DFT results

Formula & Symmetry & Method & Drude plasma energy ħΩ_p [eV] & r.m.s. Fermi speed [×10⁵ m/s] & Resistivity–mean free path product (ρλ) [×10⁻¹⁶ Ω m²] & ω_p,min [eV] & Largest principal plasma frequency [eV] & Resistivity scaling figure of merit ρλ for the best axis [×10⁻¹⁶ Ω m²] \\
\hline
Sc4SnSbN2 & P-6m2 & r²SCAN & 4.22 & 4.62 & 14.4 & 2.13 & 4.95 & 11.0 \\